First-principles data

Compound, System, Method, Remark, Result
low-density amorphous InGaZnO4 (5.53 g/cm³), "O atom (bonded to 1 In, 1 Ga and 1 Zn; 2.65 Å from the defect) at interstitial H (charge -1; as a hydroxyl; nearest metals In at 2.5 Å, In at 2.7 Å, Ga at 2.9 Å, In at 3.0 Å and Ga at 3.0 Å)", r2SCAN meta-GGA, "such values missed their lab check; a learned potential made the glass; it may ionize in a larger cell; metals trap two of the electrons, and in HSE06 such forms are almost never as stable as charge +1", ¹⁷O quadrupolar coupling constant C_Q 5.11 MHz; ηQ 0.51
gaseous Te(NH2)2⁻, "doublet, anion of: diamidotellurium", ωB97X-D3(BJ), -, Hirshfeld charge on Te -0.29 e; Hirshfeld partial charge of each amido group -0.35 e; Hirshfeld spin population ρ_spin(Te) 0.53; spin population on each amido ligand from Hirshfeld analysis 0.23